Calculated properties

hexagonal lanthanum oxide, Ge dopant on a La site neighboring a F dopant on an O site, charge -1, spin 1/2, on the O site with 4 La at a mean 2.39 Å, about C1 symmetry, nucleus: La with 7 O at 2.34 to 3.10 Å, 3.72 Å from the atom with the most spin by PBEsol on HSE06 geometries (remark: this charge is never the stable one; the isotropic part lacks core polarization) -> isotropic ¹³⁹La hyperfine coupling a 14.1 MHz, axial ¹³⁹La hyperfine coupling b (A∥ = a + 2b) 3.46 MHz